formula; case; method; remark; depth of the bulk conduction band minimum below the mean vacuum level of the two faces [eV]
a free-standing (100) film of 6 cation layers cut from antipolar orthorhombic (Pbca) Hf0.5Zr0.5O2; indexed on a 10.0 × 5.2 × 5.1 Å cell, Hf and Zr in alternate planes, with 2 HF taken up on each face per 27 Å² cell; HSE06 on r2SCAN+rVV10 geometries; "not checked against measurements; sensitive to the arrangement of H; the k-mesh can miss a band edge"; 3.28
isolated slab with 6 metal-atom layers built from bulk non-polar Pbcn ZrO2 in the (100) orientation; indexed on a 5.0 × 5.6 × 5.2 Å cell, bare; one-shot HSE06 on r2SCAN+rVV10 orbitals and geometries; "not checked against measurements; the Pbcn crystal isn't quite a minimum; it may have no barrier to the lower form; only metastable; the k-mesh can miss a band edge"; 2.30